## TaTe2H (space group R3m), bismuth on the tellurium site (Bi_Te) (site 2 of 2), sublattice concentration 1/32
r2SCAN+D3(BJ)-ATM results
total magnetic moment per cell: 1 μB
maximum local spin moment: 0.196 μB

## SiO2 (space group Ibam), silver on the silicon site (Ag_Si) (site 1 of 2), sublattice concentration 1/18
r²SCAN results
total magnetic moment per cell: 1 μB
maximum local spin moment: 0.170 μB

## CsLi2BiBr6 (space group R-3), germanium on the bismuth site (Ge_Bi), sublattice concentration 1/4
BEEF-vdW results
total magnetic moment per cell: 0.999 μB
maximum local spin moment: 0.209 μB

## BeCu2SiS4 (space group I-42m), Pb substituting for Cu, 1 in 10
OFR2 results
remark: doubtful
total magnetic moment per cell: 0.238 μB
maximum local spin moment: 0.023 μB

## KLaTi2O6 (space group Imm2), N substituting for O (site 2 of 3), 1 in 24
r²SCAN results
total magnetic moment per cell: 1 μB
maximum local spin moment: 0.690 μB

## Sr2Cu2SSeF2 (space group P4mm), neutral copper-on-selenium antisite defect (Cu_Se), supercell size: 32 atoms
WC results
remark: doubtful
total magnetic moment per cell: 1 μB

## RbClF (space group I4/mmm), neutral F interstitial, 30-atom cell
LDA results
total magnetic moment per cell: 1 μB
maximum local spin moment: 0.294 μB

## Sc3InAl2N6 (space group Pmmm), mercury on the aluminum site (Hg_Al), sublattice concentration 1/8
WC results
remark: doubtful
total magnetic moment per cell: 0.390 μB
maximum local spin moment: 0.064 μB